Simulation summary

## otherwise clean GaP(110), reaction H* + H* → H2(g) (recombinative desorption) at two top atoms that face each other across a trough (Ga-H and P-H), 1.25 nm² cell
r2SCAN+rVV10 results
remark: its k-points omit Γ, so the gap may be too wide
energy of the slab's highest occupied state with respect to vacuum prior to reaction: -5.67 eV
position of the initial slab's lowest empty electronic state relative to E_vac: -3.88 eV
ε_HOMO of the product slab relative to the vacuum level after removal of any volatile product: -5.80 eV

## gaseous ScCp, name: (cyclopentadienyl)scandium
binary-encounter-Bethe (BEB) theory on G0W0 levels//ωB97X-D3(BJ) results
remark: not checked against measurements
maximum total EI cross section: 17.3 Å²
energy of the electron-impact ionisation cross-section maximum: 64 eV